Computed values

Ni5Co (Cmmm, No. 65) was studied in MEAM (force field) (remark: without LO-TO splitting), where its highest Γ-point phonon frequency equals 321 cm-1.